At the HISS level, the (100) SrAg$_{2}$Al$_{2}$ surface in I4/mmm (4.3 Å thick layer) (remark: doubtful: it includes the strain energy of another functional's geometry) shows a surface energy per unit area of 0.89 J m⁻².

According to DFT (r2SCAN), Au$_{2}$Sn$_{3}$ in R$\bar{3}$c has a unit-cell parameter a of 7.300 Å, a lattice parameter c of 16.25 Å, a ρ of 9.965 g/cm^3, a ⟨d$_{NN}$⟩ of 2.715 Å and a minimum atomic pair distance r$_{min}$ of 2.715 Å.

At the hybrid DFT (HSE06) level, the (100) CaMgIn surface in P4/nmm (13.3 Å thick layer) shows a theoretical band gap E$_{g}$ of 0.00 eV.

At the vdW-DF2 level, platinum substituting for copper (site 3 of 5) in LaCu$_{10}$In in Pmmm (1/20 substitution) shows a density of electronic states g(E) within roughly 0.4 eV on either side of the Fermi level of 0.413 states/eV per atom.

At the r²SCAN+rVV10 level, phosphorus substituting for nitrogen (next to 3 Mg, 1 Ti and 2 Zr) in ordered MgZr$_{0.5}$Ti$_{0.5}$N$_{2}$ in P2/m (1/16 substitution) shows a ΔE$_{sub}$ of 3.74 eV.

At the DFT-PBEsol level, Ru$_{4}$CoNi$_{2}$ in Fmm2 shows a theoretical band gap E$_{g}$ of 0.00 eV.

At the DFT-PBEsol level, MgRh$_{6}$SiAs$_{3}$ in P$\bar{6}$m2 shows a compression modulus of 204 GPa.

According to TM, Ru substituting for Sc in AlB2-type ScB2 in P6/mmm (1 in 8) (remark: doubtful: it includes the strain energy of another functional's geometry) has a ΔE$_{sub}$ of 0.97 eV.

At the DFT (r2SCAN) level, scandium substituting for hafnium in ordered Hf$_{0.5}$Ti$_{0.5}$As$_{0.5}$P$_{0.5}$ in P$\bar{6}$m2 (1/8 substitution) shows a unit-cell parameter a of 3.640 Å, a lattice parameter c of 12.21 Å, a mean dopant–neighbour distance over the 6 closest atoms of 2.650 Å and a relative change in mean atomic volume of 0.303 %.

At the DFT (r2SCAN) level, the (010) surface of Rb2P2MnS6 in P21/c (18.3 Å film) shows a net spin moment of 0.45 μB/atom.

According to HSEsol, Pd5Sn in C2/m has a density of electronic states g(E) within roughly 0.2 eV on either side of the Fermi level of 0.377 states/eV per atom.

According to SevenNet-0 (machine-learned potential), Cd4Al3GaBi4Te4 in R3m has a Hill-averaged shear modulus G$_{H}$ of 10.45 GPa, a VRH Young's modulus of 28.51 GPa, a c$_{11}$ of 49.21 GPa, a c$_{12}$ of 27.38 GPa, a c$_{13}$ of 26.30 GPa and a c$_{33}$ of 56.00 GPa.

At the r²SCAN+SOC level, the (001) LaPdSn$_{2}$ surface in Cmcm (4.6 Å thick layer) shows a density of electronic states g(E) within roughly 0.2 eV on either side of the Fermi level of 0.863 states/eV per atom.

At the DFT (r2SCAN) level, the (100) trinickel aluminide surface in Pmmn (6.1 Å thick layer) shows a surface energy per unit area of 2.10 J m⁻².

At the DFT (r2SCAN) level, a thin (0001)-oriented layer of titanium digermanide (approximately 11 Å thick, with Ta on the outermost Ti sites) shows a density of electronic states g(E) within roughly 0.2 eV on either side of the Fermi level of 0.624 states/eV per atom.

At the WC level, the (100) surface of InAlPAs in Pmn21 (6.1 Å film) (remark: doubtful: it includes the strain energy of another functional's geometry) shows a surface energy per unit area of 0.79 J m⁻².

According to LDA+SOC, a thin (100)-oriented layer of ScTe$_{4}$ (approximately 13 Å thick, with Se on the outermost Te sites) has a vacuum work function of 5.38 eV.

According to MS-PBEl, Ga2SeSTe in #9 (remark: doubtful: it includes the strain energy of another functional's geometry) has a formation energy of -0.52 eV/atom.

According to DFT (LDA), a neutral Fe vacancy (next to 4 Co and 10 Fe) in Fe9Co2Pt in P4/mmm (24-atom cell, from the pure elements) (remark: doubtful: it includes the strain energy of another functional's geometry) has a formation energy E$_{f}$ of 2.62 eV.

At the PET-OMAD-S (machine-learned potential) level, Sc$_{5}$AuAl$_{4}$ in P4/mmm (remark: without LO-TO splitting) shows a highest phonon wavenumber at q = 0 (without LO–TO splitting) of 288 cm⁻¹.

According to DFT-PBEsol, the (110) AuInSn surface in F$\bar{4}$3m (7.0 Å thick layer) has a vacuum work function of 4.34 eV.

At the DFT-PBEsol level, a neutral sulfur vacancy (site 3 of 5) in Cd$_{6}$HgS$_{5}$Se$_{2}$ in R3m (42-atom cell, μ$_{i}$ = μ$_{i}$(pure element)) shows a formation energy E$_{f}$ of 2.79 eV.

According to DFT-PBEsol, a neutral hydrogen interstitial defect in Ba$_{3}$Sc$_{2}$WO$_{9}$ in P$\bar{3}$m1 (30-atom cell, μ$_{i}$ = μ$_{i}$(pure element)) has a formation energy E$_{f}$ of 1.08 eV.

According to r²SCAN+rVV10, Ag substituting for Ga in FeCo2Ga in Fm-3m (1 in 8) has a density of electronic states g(E) within roughly 0.4 eV on either side of the Fermi level of 0.451 states/eV per atom, a spin polarization near the Fermi level of -25.73 %, a net spin magnetisation per cell of 43.61 Bohr magnetons and a highest spin magnetic moment among all atomic sites of 2.989 Bohr magnetons.

At the OFR2 level, RbLiGeF$_{6}$ in P312 (remark: doubtful: it includes the strain energy of another functional's geometry) shows a formation energy of -2.72 eV/atom.

According to hybrid DFT (HSE06), CaHfIrGa in F$\bar{4}$3m has a compression modulus of 134 GPa.

At the HISS level, YAgS$_{2}$ in P2/m shows a theoretical widest band gap in the vicinity of the Fermi level of 3.281 eV and a theoretical HOMO-LUMO gap of 3.281 eV.

According to DFT (r2SCAN), ordered Mg$_{0.25}$Zn$_{0.5}$Cd$_{0.25}$S$_{0.25}$Se$_{0.25}$Te$_{0.5}$ in P1 has a CBM effective mass of 0.15 m0.

At the DFT (r2SCAN) level, the (100) MgSc$_{2}$Au$_{2}$ surface in P4/mbm (7.6 Å thick layer) shows a theoretical band gap E$_{g}$ of 0.00 eV.

According to DD-PBE0, In$_{2}$SiO$_{5}$ in P$\bar{1}$ has a theoretical widest band gap in the vicinity of the Fermi level of 5.211 eV and a theoretical HOMO-LUMO gap of 5.211 eV.

At the DFT-PBEsol level, Ni$_{3}$Si$_{4}$ in R$\bar{3}$m shows a density of electronic states g(E) within roughly 0.4 eV on either side of the Fermi level of 0.315 states/eV per atom.

At the rev-vdW-DF2 level, indium substituting for magnesium in MgPtCu$_{4}$ in F$\bar{4}$3m (1/4 substitution) (remark: doubtful: it includes the strain energy of another functional's geometry) shows a ΔE$_{sub}$ of 0.84 eV.